Calculated properties

| Formula | System | Functional | Remark | Result |
|---|---|---|---|---|
| the gas-phase reaction Y(SiH3)Cl2 → YCl2 + SiH3 | - | a collision-limit estimate on PBE0-D3(BJ) | not checked against measurements | log10 of an upper bound on the high-pressure rate constant in s⁻¹ (400 °C) -0.7 |
| gas-phase reaction Rh(Me-amd)(C2H4)2 → Rh(Me-amd)(C2H4) + C2H4 | Me-amd: N,N'-dimethylacetamidinato | a collision-limit estimate on ωB97M(2)//PBE0-D3(BJ) | not checked against measurements | log10 of an upper bound on the high-pressure rate constant in s⁻¹ (200 °C) -0.2 |